{"compound": "Co1 Ni1 Si2 Ti2", "space_group": "Pmc2_1, No. 26", "method": "OFR2", "remark": "doubtful: it includes the strain energy of another functional's geometry", "energy of mixing from TiCoSi and TiNiSi in the Pnma structure [meV/atom]": 9.139}